Simulation summary

Formula  Case  Method  Remark  g(E_F) for cation layer 1 [per eV per cation]  g(E_F) for cation layer 2 [per eV per cation]  g(E_F) for cation layer 3 [per eV per cation]  g(E_F) for cation layer 4 [per eV per cation]  g(E_F) for cation layer 5 [per eV per cation]  g(E_F) for cation layer 6 [per eV per cation]
metal-ferroelectric-metal stack of (001)-oriented P4mm PbZr0.5Ti0.5O3 and Rh(001) electrodes at zero bias  16 cation planes thick, ending in (Zr,Ti)O2 below and PbO above, ordered alloy, fcc Rh strained to fit the film, single domain, polarized away from the top interface, planes counted from the interface that the polarization points away from  r2SCAN+rVV10  not checked against measurements; the electrode is strained by up to 6.0%; an interface reacted  0.13  0.028  0.0037  0.00072  0.00012  1.9e-05
a shorted capacitor of polar (Pca21) Hf0.5Zr0.5O2 (001) between W(110) electrodes  8 cation planes thick, ordered alloy, bcc W strained to fit the film, abrupt single-domain model, polarization counted from cubic fluorite, polarized from bottom to top, with one added H atom between cation planes 4 and 5 from the bottom, one per 79 Å², neutral cell, planes counted from the interface that the polarization points away from  r2SCAN+rVV10  not checked against measurements  0.11  0.0068  0.00039  3.3e-05  6.2e-05  0.00067
a shorted capacitor of wurtzite Zn0.67Mg0.33O (0001) between Hf(0001) electrodes  8 cation planes thick, ordered alloy with zigzag chains of the rarer cation, hcp Hf strained to fit the film, single domain, planes counted from the interface that the polarization points away from  r2SCAN+rVV10  not checked against measurements; an interface reacted  0.11  0.0052  0.00098  0.00083  0.0011  0.0044
shorted capacitor of tetragonal (P4mm) PbTiO3 (001) on SrO-ended SrRuO3(001) and under Ag(001)  TiO2-ended film 17 cation planes thick, cubic perovskite SrRuO3 and fcc Ag in-plane matched to the film, abrupt single-domain, polarization pointing down, plane numbering increasing along P  r2SCAN+rVV10  not checked against measurements; the top electrode is strained by up to 5.0%  0.016  0.0037  0.0018  0.00012  5.9e-05  6.3e-06